Simulation summary

According to GGA-PBE, a (010) slab of marcasite iron ditelluride (thickness t = 12.3 Å) (remark: doubtful) has a WF of 4.6 eV. At the r2SCAN+rVV10 level, a (11-20) slab of potassium bismuth sulfide (space group R-3m) (thickness t = 12.3 Å) shows an electron affinity χ of 2.5 eV.